First-principles data

## ThSi2-type YSi2 (No. 141), r2SCAN-relaxed structure
LAK + Boltzmann transport with a constant mean free path results
remark: the same calculation in r2SCAN missed its lab check
single-band carrier concentration at 295 K from the absolute value of the mean RH: 5.68 ×10²² cm⁻³
Hall-effect mobility at 295 K per nm of carrier mean free path: 0.874 cm²/(V s)

## surface reaction cyclo[C(CH2)CCHCHCH](ads) → cyclo[C(CH2)CCCHCH](ads) + H(ads) on ScSi(010) with Sc/Si termination (cell with c < a < b)
harmonic transition-state theory on rev-vdW-DF2 results
remark: this method missed its lab check on barriers
base-10 logarithm of the forward reaction rate constant in s⁻¹ at 200 °C: -0.5
base-10 logarithm of the forward reaction rate constant in s⁻¹ at 300 °C: 1.9
base-10 logarithm of the forward reaction rate constant in s⁻¹ at 400 °C: 3.6
lg(k_rev/s⁻¹) at 300 °C, site-normalised, unit coverages: 2.3

## Ta2O5 in the amorphous state, reaction Ta-O + HF → Ta-F + H-O of one molecule with one Ta-O bond, encounter complex before reaction at one typical 1.84 Å bond, first shell of attacked Ta: 6 O, of departing O: 2 Ta, angle at O 145°
r²SCAN+rVV10 results
remark: a learned potential made the glass
Bader charge on the attacked Ta atom: 2.94 e
Bader charge q(O) of the leaving atom: -1.19 e
Bader charge of the molecule-derived F: -0.79 e
Bader charge q(H) of the transferred atom: 0.75 e

## aqueous cleavage of the Hf-O bond of Hf(OH)3-OY(OH)2(H2O) (a cluster model of doped or mixed HfO2) by acid hydrolysis with H3O⁺, 3 extra explicit H2O, [etchant] = 1 M, hydrolysis pathway
PBE0-D3(BJ)/SMD//B3LYP-D4 results
remark: this method missed its lab check; the change with temperature is unreliable; the metal has fewer neighbors than in many solids, so may react far more easily than its film; the metal may hold too few waters; ωB97M-V's barriers on metals are below measured ones; forms with a further bridge, which can be much lower, were left out
log10 of the reaction rate per bond in 1/s from the Eyring equation at 80 °C with 1 M etchant: 7.3
log10 of the reaction rate per bond in 1/s from the Eyring equation at 160 °C with 1 M etchant: 8.4

## single gas-phase pair of neutral V and Pd atoms, lowest-lying state found, measured from the free-atom dissociation limit
scalar-relativistic CCSD(T) results
remark: not checked against measurements
interaction energy ΔE_int at 0.7 Å: 546.6 eV
interaction energy ΔE_int at 0.8 Å: 312.4 eV
interaction energy ΔE_int at 0.9 Å: 185.7 eV
interaction energy ΔE_int at 1 Å: 113.4 eV
interaction energy ΔE_int at 1.1 Å: 69.25 eV
interaction energy ΔE_int at 1.2 Å: 41.74 eV

## vacuum-separated ZrO2 (011) slab containing 8 cation planes and constructed from the nonpolar orthorhombic structure (space group Pbcn), planes indexed using lattice constants 5.0, 5.6, 5.2 Å, after adsorption of 2 H2O on each face of the 38 Å² cell
one-shot HSE06 on r²SCAN+rVV10 orbitals and geometries results
remark: this method missed its lab check; the Pbcn crystal isn't quite a minimum; it may have no barrier to the lower form; sensitive to the arrangement of H; only metastable; the k-mesh can miss a band edge
bulk-referenced ionization potential (average of the two surfaces): 7.97 eV

## rutile TiO2 (P42/mnm), interstitial Zn
DD-RSH-CAM results
remark: a lower state may be missing; this method missed its lab check
double donor level (+1/+2) above Ev: 3.49 eV
double donor level (+1/+2) below Ec: 0.59 eV

## HfO2:Si (Pca2₁, Si on 6.25% of cation sites), in-plane lattice fixed to the polar phase's (001) plane at -3% biaxial strain, most stable orientation of this phase, one Hf30Si2O64 special quasirandom structure
DFT-r2SCAN results
remark: not checked against measurements
short lattice constant of the pseudocubic cell: 4.847 Å
intermediate pseudocubic lattice constant: 5.139 Å
longest pseudocubic axis: 5.299 Å

## NiSi2 (No. 225), slip by 1/2[1-10] on the (111) plane, cut at d = 1.56 Å, normal strain ε⊥ = +3% (tension positive), with the work term of the constant normal stress included
LDA on r²SCAN geometries results
remark: not checked against measurements; the true top may lie between two points
unstable SFE with both in-plane and out-of-plane relaxation: 527 mJ/m²

## (Zn, Ti)-codoped w-Al0.67Sc0.33N with Zn on 2.08% and Ti on 2.08% of cation sites, fully relaxed, single Al30Sc16TiZnN48 SQS, single domain
r²SCAN+rVV10 results
remark: not checked against measurements
C11: 308 GPa
C12: 152 GPa
C13: 134 GPa
C33: 200 GPa
C44: 101 GPa

## face-centred cubic Cu(111) / Si / face-centred cubic Cu(111) stack with Si at 3 × 10¹⁴ cm⁻², sequence given from the bottom, parallel close-packed rows, twinned leads
LAK + Landauer transport results
remark: the same calculation in r2SCAN missed its lab check on sharp joins of pure metals; an idealized interface
RA product: 0.147 fΩ m²
mean electron reflection probability: 14.1 %
G/A (Landauer): 0.9600 ×10¹⁵ S/m²

## amorphous phase of In-Ga-Zn-O with 3:1:1 cation stoichiometry, O atom (neighbours Zn at 2.10 Å (which has 4 O), In at 2.11 Å (6 O), In at 2.11 Å (5 O); 2.42 Å from the defect) at interstitial H (charge 0; as H on metal; nearest metals Zn at 1.7 Å, Zn at 2.0 Å, In at 2.9 Å, In at 3.0 Å and In at 3.2 Å)
DFT-r2SCAN results
remark: a learned potential made the glass; the structure isn't a minimum in HSE06; this form is never the stable one in HSE06
contact hyperfine parameter for O-17: -36.3 MHz
principal ¹⁷O HFCC (smallest in magnitude): -11.4 MHz
intermediate-magnitude ¹⁷O A-tensor principal component: -11.6 MHz
largest-magnitude ¹⁷O A-tensor principal component: -85.7 MHz